Computed values

bare (010)-oriented β-Ga2O3 surface, surface Ga atom (bonded to H and 3 O; 0.2 Å above the adsorbate-free surface's top heavy atom) beside reacted SiH3(NiPr2) (split into C6H16NSi (on Ga and O) and H (on Ga)), adsorbed at an areal density of 0.73/nm² by r2SCAN ΔSCF on r2SCAN+rVV10 geometries (remark: its lab check passed, but had no case like this; the surface is metastable, as it has a lower form; other products may be lower) → core-level Ga 2p3/2 binding-energy shift (relative to the substrate's own line) -0.18 eV, initial-state part of the Ga 2p3/2 shift (relative to the substrate's own line) -0.04 eV, final-state (screening) part of the Ga 2p3/2 shift (relative to the substrate's own line) -0.14 eV